With DFT-HSE06, we obtain for a lithium-on-aluminum substitution adjacent to a carbon-on-nitrogen substitution ($\mathrm{Li_{Al}}$–$\mathrm{C_{N}}$) in aluminium nitride (charge 0, spin 1/2, about Cs symmetry, nucleus: N with 4 Al at 1.86 to 1.88 Å, 2.79 Å from the atom with the most spin, mean of 2 alike) (remark: this charge is never the stable one) a principal ¹⁴N hyperfine value (smallest in size) of 0.68 MHz, a principal ¹⁴N hyperfine value (middle in size) of 0.80 MHz, a principal ¹⁴N hyperfine value (largest in size) of 5.44 MHz and a core-polarization part of the isotropic ¹⁴N hyperfine coupling of -1.35 MHz.